DFT results

At the r²SCAN+rVV10 level, NiHf3Se6 (space group P63cm) shows a formation energy of -1.35 eV per atom.
At the r²SCAN+rVV10 level, chalcopyrite ZnSnN2 (space group I-42d) shows a density of 6.57 g/cm³, an energy above competing phases of 7 meV/atom and a cohesive energy of 3.80 eV/atom.